Calculated properties

formula & symmetry & theory & remark & ΔHf [eV atom⁻¹] \\
\hline
TaMoCN & P3m1 & PBEsol & - & -0.56 \\
PbZnS₂ (lead zinc sulfide) & P-6m2 & PBEsol & doubtful: it includes the strain energy of another functional's geometry & -0.43 \\